1. Rb3LiBr4 (R-3c), temperature: 300: PET-MAD, anharmonic (SCPH), on a structure that the potential relaxed and DFT didn't anharmonicity measure σ^A at 300 K without zero-point motion (SCPH, machine-learned potential) 0.38